compound & symmetry & case & method & remark & result \\
\hline
amorphous phase of SiO$_2$ & - & reaction Si-O + HBr → Si-Br + H-O of one molecule with one Si-O bond, at one 1.61 Å bond picked as typical, with the attacked Si bonded to 4 O, and the leaving O to 2 Si at an angle of 158° to the bond & r²SCAN on r²SCAN+rVV10 geometries & the same calculation in r2SCAN+rVV10 missed its lab check on reaction energies; a learned potential made the glass & energy of reaction from the separated gas molecule and glass, negative when energetically favored 1.56 eV \\
ordered Hf$_{0.5}$Zr$_{0.5}$O$_2$ & Pc, no. 7 & Si$_{\mathrm{Hf}}$, an ordered alloy, in its lowest form at each charge & HSE06 hybrid DFT & not checked against measurements & trap level E$_t$ − E$_v$ (+1/0) 1.04 eV; rate of change with pressure of E$_T$ − E$_V$ for the (+1/0) level 4 meV/GPa; d(E$_C$ − E$_T$)/dp, +1/0 level 7 meV/GPa \\